A free-standing (001) slab, 2.86 nm thick, of Al3Ru2 (space group I4/mmm, #139) (atomic layers: 20, termination: Al on Ru (both faces), unrelaxed first interlayer spacing: 1.26 Å, temperature: 300 K, current direction: [110]) was studied in r2SCAN meta-GGA (remark: not checked against measurements), where its ballistic conductance per width equals 18.2 G₀/nm, its ballistic conductance per cross-sectional area equals 0.494 ×10¹⁵ S/m², its ratio to the bulk's ballistic conductance per area equals 0.962 and its ratio to the bulk's conductivity (at the same constant relaxation time) equals 1.01.
Within optB88-vdW on rev-vdW-DF2 geometries, an ordered monolayer of the carboxylic acid C7H5F9O2 (R-COOH → RCOO* + H*, R = 1H,1H,2H,2H-perfluorohexyl, H* on a surface anion) on bare m-WO3(001) surface (remark: this kind of calculation missed its lab check; at one density or more, protons moved, so the layer isn't quite the equation's product) is found to have a packing density with the lowest energy per molecule (out of 1.84 and 3.69) of 3.69 molecules/nm².
Within HISS, a regular Si-Si bond near the interface of SiO2 on relaxed Si0.25Ge0.75(001) (0.4 Å into the Si0.25Ge0.75 from interface 1, at a site bonded to 1 Ge + 1 O + 2 Si) (remark: one site in one model; shallow levels aren't counted) is found to have a stable charge across the gap of Si0.25Ge0.75 of 0.00 e.
Within HSE06//r²SCAN+rVV10, the siloxane-bridged (0001) surface of α-quartz SiO2, initially bare, after substitution of 2 Cl for each of 4.9 O atoms per nm² (simulation cell with a 1.44 nm² cross-section parallel to the surface) (remark: a rebuilt layer, which a real surface needn't reach) is found to have a shift of the vacuum level from the unmodified surface (against the potential deep in the slab) of 0.06 eV.
Within r2SCAN meta-GGA, polar orthorhombic (Pca21) HfO2 with Gd on 12.5% of the cation sites and compensating vacancies on 3.12% of the O sites (clamped to the polar phase's (111) plane at 0% biaxial strain, in its own lowest orientation, one quasi-random Hf28Gd4O62 cell) (remark: not checked against measurements) is found to have a shortest edge of the pseudocubic cell of 5.087 Å, a middle edge of the pseudocubic cell of 5.138 Å and a longest edge of the pseudocubic cell of 5.266 Å.
the gas-phase reaction Cu[MeC(NMe)2] + O → Cu(CH3NC(CH3)NCH2) + OH (Me-amd: N,N'-dimethylacetamidinate) was studied in r²SCAN-D4//ωB97X-D3(BJ) (remark: the same calculation in ωB97M-V missed its lab check on transition metals' reaction enthalpies), where its reaction enthalpy at 298 K equals -145.7 kJ/mol.
A Ga atom (bonded to 5 O; to 6 O without the defect; 3.35 Å from the defect) at interstitial H (charge -1; as a hydroxyl; nearest metals Ga at 2.4 Å, Ga at 2.5 Å, Ga at 2.6 Å, Ga at 3.0 Å and In at 3.1 Å) in a-InGaZnO (In:Ga:Zn = 1:4:1) was studied in LAK on r²SCAN geometries (remark: such values missed their lab check; a learned potential made the glass; metals trap two of the electrons, and in HSE06 such forms are almost never as stable as charge +1), where its quadrupole coupling C_Q of ⁷¹Ga equals 22.8 MHz.
Within HSE06 hybrid DFT, monoclinic (P21/c) Hf0.5Zr0.5O2 with La on 12.5% of the cation sites and Mo on 6.25% of the cation sites (stress-free, one quasi-random Hf13Zr13La4Mo2O64 cell) (remark: not checked against measurements; the monoclinic phase is strongly distorted) is found to have a shortest edge of the pseudocubic cell of 5.161 Å, a middle edge of the pseudocubic cell of 5.219 Å and a longest edge of the pseudocubic cell of 5.495 Å.
Si dangling bond with two Si and one O back bonds near the Si(001)/HfSiO4 interface (0.7 Å into the Si from interface 1, the upper (001) face of Si against HfSiO4, total charge +1, reaction: Si-H + H in a bond of the channel → bare Si + H2) was studied in HISS (remark: one path at one site in one model; the reactants have a lower arrangement; the same calculation in HSE06 missed its lab check), where its energy of the initial state relative to the neutral dangling bond alone, H2 in the gas and a hole at the valence edge of Si equals -0.82 eV.
Within LAK on r²SCAN geometries, an O atom (bonded to 1 Ga and 2 Zn; 2.99 Å from the defect) at interstitial H (charge +1; as a hydroxyl; nearest metals Ga at 2.4 Å, Zn at 2.4 Å, Zn at 2.5 Å, Ga at 2.6 Å and Zn at 2.7 Å) in amorphous Ga-Zn-O with Ga:Zn = 1:5 (remark: such values missed their lab check; a learned potential made the glass) is found to have a quadrupole coupling C_Q of ¹⁷O of 3.25 MHz.
Within DD-r²SCAN, the N_{O}-Zn_{Ga} associate in beta-gallium sesquioxide (space group C2/m, #12) (lowest-energy configuration for each charge state) (remark: the pair may not be bound; its two charges lie on unlike sites or axes; not checked against measurements) is found to have a transition level above valence band (0/-1) of 2.58 eV, a pressure coefficient of the transition level's height above the valence band (0/-1) of 0 meV/GPa and a pressure coefficient of the transition level's depth below the conduction band (0/-1) of 45 meV/GPa.
Within ωB97M-V/C-PCM//B3LYP-D4, aqueous-phase Si–C bond cleavage by H2O in Si(OH)3-CH2Si(OH)3 (SiC or SiCO cluster model) (3 additional explicit water molecules, pure water, associative mechanism) (remark: this method missed its lab check; in ωB97M-V/SMD it lies below a neighboring minimum, so is no barrier from that side) is found to have a Gibbs energy of the first transition state relative to the separated reactants (Si-O forms and 2 H transfers, 25 °C) of 102.5 kJ/mol.
an O vacancy in amorphous In-Ga-Zn oxide (In:Ga:Zn = 10:1:1) (25 sampled sites that can trap electrons, Fermi level at the conduction band minimum) was studied in DD-PBE0 (remark: a learned potential made the glass; not checked against measurements), where its share of sites whose stable charge is +2 equals 80 % and its share of sites whose stable charge is 0 equals 20 %.
Within PBEsol (partly with r²SCAN force constants) + T-matrix, the As_{O} defect in IGZO (space group R3m, #160) (ordered structural model, O site with 1 Ga and 3 Zn nearest neighbors, q = -1) (remark: not checked against measurements; the defect's scattering is probably a little low; a charged defect's resonance can depend on the cell's size; the change in the bonds probably reaches beyond the atoms calculated; the real, disordered material conducts heat much less well) is found to have a lowest resonant phonon-scattering frequency (sharp or broad, from the scattering phase shifts) of 1.9 THz.
Interstitial Pd in CaF2 (space group Fm-3m) was studied in r2SCAN meta-GGA, where its distance from the Pd atom to its nearest neighbour, F (charge +2) equals 2.20 Å, its distance from the Pd atom to its nearest neighbour, F (charge +1) equals 2.21 Å and its distance from the Pd atom to its nearest neighbour, Ca (charge -2) equals 2.51 Å.
The F_{O}-Sr_{Hf} associate in polar orthorhombic hafnium(IV) oxide (space group Pca21, #29) (charge 0, spin 1/2, on the O site with 3 Hf at a mean 2.10 Å, about C1 symmetry, nucleus: F with 2 Hf at 2.09 to 2.18 Å and 1 Sr at 2.44 Å, part of the defect, 3.4 Å from the atom with the most spin) was studied in PBEsol on HSE06 geometries (remark: this charge is never the stable one; the electron may be partly the host's own; in a test radical the isotropic part was over 25% off the all-electron value), where its isotropic ¹⁹F hyperfine coupling a equals -0.08 MHz and its axial ¹⁹F hyperfine coupling b (A∥ = a + 2b) equals 1.00 MHz.